First-principles data

With r2SCAN+rVV10, we obtain for the reaction [C5H7O2]* + Mo(C6H6)2 → [C5H7O2]Mo(C6H6)* + C6H6 at a full inhibitor layer of acetylacetone (enol) (bound by Hacac → C5H7O2* + ½ H2; 3.4 per nm²), less one molecule per cell, on bare TiN(100) (1.78 nm² cell) a reacting Mo-O distance at the transition state of 2.56 Å, a reacting Mo-C distance at the transition state (shortest of 6) of 2.53 Å and a reacting Mo-C distance at the transition state (longest of 6) of 4.13 Å.